Computed values

Calculations on a Zn atom (bonded to 4 O; 3.51 Å from the defect) at an O vacancy holding one H (charge -1; as H on metal; the missing O was bonded to 1 In and 3 Zn; nearest metals Zn at 1.5 Å, Zn at 1.9 Å, In at 2.2 Å, Zn at 2.7 Å and Zn at 2.9 Å) in amorphous indium zinc oxide with an atomic In:Zn ratio of 1:3 with r²SCAN (remark: not checked against measurements; a learned potential made the glass; it may ionize in a larger cell; metals trap two of the electrons, and in HSE06 such forms are almost never as stable as charge +1; without the cell's charged background, about 0.2 eV higher per unit of positive charge; with the core hole its sign may differ) yield an initial-state contribution to the Zn 1s binding energy shift from the average over Zn atoms in the defect-free film of -0.28 eV and a defect-induced initial-state shift in the Zn 1s binding energy of the same atom of 0.03 eV.
With r²SCAN, we obtain for a Zn atom (bonded to 4 O; 3.57 Å from the defect) at interstitial H (charge -1; as H on metal; nearest metals In at 1.8 Å, Zn at 1.9 Å, Zn at 2.1 Å, In at 2.9 Å and In at 2.9 Å) in amorphous indium zinc oxide with an atomic In:Zn ratio of 1:2 (remark: not checked against measurements; a learned potential made the glass; usually not the lowest form at this charge; without the cell's charged background, about 0.2 eV higher per unit of positive charge; with the core hole its sign may differ) an initial-state contribution to the Zn 1s binding energy shift from the average over Zn atoms in the defect-free film of 0.12 eV and a defect-induced initial-state shift in the Zn 1s binding energy of the same atom of -0.14 eV.
With r²SCAN, we obtain for a Zn atom (bonded to 4 O; 3.55 Å from the defect) at an O vacancy holding one H (charge +1; as H on metal; the missing O was bonded to 1 Ga and 2 Zn; nearest metals Ga at 1.7 Å, Zn at 2.0 Å, Zn at 2.1 Å, Ga at 3.0 Å and Zn at 3.4 Å) in amorphous gallium zinc oxide with an atomic Ga:Zn ratio of 1:2 (remark: not checked against measurements; a learned potential made the glass; without the cell's charged background, about 0.2 eV higher per unit of positive charge; with the core hole its sign may differ) an initial-state contribution to the Zn 1s binding energy shift from the average over Zn atoms in the defect-free film of -0.32 eV and a defect-induced initial-state shift in the Zn 1s binding energy of the same atom of 0.09 eV.
With r²SCAN, we obtain for a Zn atom (bonded to 4 O; 2.83 Å from the defect) at interstitial H (charge -1; as a hydroxyl; nearest metals Zn at 2.4 Å, Zn at 2.5 Å, Zn at 2.6 Å, Zn at 2.6 Å and Zn at 2.8 Å) in amorphous gallium zinc oxide with an atomic Ga:Zn ratio of 1:5 (remark: not checked against measurements; a learned potential made the glass; it may ionize in a larger cell; metals trap two of the electrons, and in HSE06 such forms are almost never as stable as charge +1; includes a lasting rearrangement of the glass; without the cell's charged background, about 0.2 eV higher per unit of positive charge; with the core hole its sign may differ) an initial-state contribution to the Zn 1s binding energy shift from the average over Zn atoms in the defect-free film of 0.24 eV and a defect-induced initial-state shift in the Zn 1s binding energy of the same atom of -0.07 eV.
Calculations on a Zn atom (with a share of the trapped electrons; neighbours O at 1.93, 1.99 and 2.00 Å; nearest metal Zn at 2.43 Å; 2.31 Å from the defect) at interstitial H (charge -1; as a hydroxyl; nearest metals Zn at 2.0 Å, Zn at 2.3 Å, Zn at 2.5 Å, Zn at 2.5 Å and Zn at 2.8 Å) in amorphous In-Zn oxide (In:Zn = 1:5) with r²SCAN (remark: not checked against measurements; a learned potential made the glass; it may ionize in a larger cell; metals trap two of the electrons, and in HSE06 such forms are almost never as stable as charge +1; without the cell's charged background, about 0.2 eV higher per unit of positive charge; with the core hole its sign may differ) yield an initial-state contribution to the Zn 1s binding energy shift from the average over Zn atoms in the defect-free film of 0.45 eV and a defect-induced initial-state shift in the Zn 1s binding energy of the same atom of 0.39 eV.
Calculations on a Zn atom (bonded to 4 O; 3.76 Å from the defect) at an O vacancy with one H 4.6 Å away (charge -1; as H on metal; the missing O was bonded to 3 In and 1 Zn; the metals nearest to the vacant site are In at 1.7 Å, In at 2.3 Å, In at 2.5 Å, In at 2.5 Å and Zn at 3.5 Å) in amorphous indium zinc oxide with an atomic In:Zn ratio of 1:1 with r²SCAN (remark: not checked against measurements; a learned potential made the glass; it may ionize in a larger cell; metals trap two of the electrons, and in HSE06 such forms are almost never as stable as charge +1; without the cell's charged background, about 0.2 eV higher per unit of positive charge; with the core hole its sign may differ) yield an initial-state contribution to the Zn 1s binding energy shift from the average over Zn atoms in the defect-free film of 0.73 eV and a defect-induced initial-state shift in the Zn 1s binding energy of the same atom of -0.01 eV.
Calculations on a Zn atom (bonded to 4 O; 3.93 Å from the defect) at an O vacancy holding two H (charge +2; as one H on metal and a hydroxyl; the missing O was bonded to 4 In; nearest metals In at 2.2 Å, In at 2.2 Å, In at 2.5 Å, Zn at 3.0 Å and In at 3.1 Å) in amorphous multicomponent oxide with In, Ga and Zn cations in a mole ratio of 2:1:3 with r²SCAN (remark: not checked against measurements; a learned potential made the glass; includes a lasting rearrangement of the glass; without the cell's charged background, about 0.2 eV higher per unit of positive charge; with the core hole its sign may differ) yield an initial-state contribution to the Zn 1s binding energy shift from the average over Zn atoms in the defect-free film of -0.37 eV and a defect-induced initial-state shift in the Zn 1s binding energy of the same atom of 0.21 eV.
Calculations on a Zn atom (bonded to 4 O; 3.64 Å from the defect) at interstitial H (charge -1; as H on metal; nearest metals Zn at 1.7 Å, Zn at 1.8 Å, Zn at 2.3 Å, Zn at 2.4 Å and Zn at 2.7 Å) in amorphous gallium zinc oxide with an atomic Ga:Zn ratio of 1:1 with r²SCAN (remark: not checked against measurements; a learned potential made the glass; usually not the lowest form at this charge; includes a lasting rearrangement of the glass; without the cell's charged background, about 0.2 eV higher per unit of positive charge; with the core hole its sign may differ) yield an initial-state contribution to the Zn 1s binding energy shift from the average over Zn atoms in the defect-free film of -0.32 eV and a defect-induced initial-state shift in the Zn 1s binding energy of the same atom of -0.35 eV.